Computed values

Within HSE06, Er on the Ta site in orthorhombic Ta2O5 (tantalum pentoxide) [Cmmm, orthorhombic] (1 in 12) (remark: doubtful) is found to have a calculated widest gap near the Fermi level of 2.757 eV. Experimentally, undoped Ta2O5 (phase not stated) has a band gap of 3.9 eV.